Task: estimate the PBEsol result for B diffusion along the Σ3 (111)[1-10] symmetric tilt grain boundary in fcc Rh (remark: the same calculation in r2SCAN missed its lab check).
Answer: migration barrier of the interstitial B (along [1-10]) 1.81 eV and migration barrier of the interstitial B (along [11-2]) 1.81 eV